DFT-r2SCAN predicts that a Si dangling bond (backed by three Si, a centre of the Pb family) with added Cl near the interface of SiO2/Si(110) (Si side of interface 2, d = 0.8 Å) (remark: one site in one model; shallow levels aren't counted; a lower structure may be missing) has a stable charge across the gap of Si of 0.00 e.
DFT-r2SCAN predicts that a Si dangling bond (backed by three Si, a centre of the Pb family) with added H near the interface of HfO2 over a SiO2 interfacial layer on Si(110) (0.6 Å from the bottom SiO2/Si(110) interface (interface 4), on the Si side) (remark: one site in one model; shallow levels aren't counted; a lower structure may be missing) has a stable charge across the gap of Si of 0.00 e.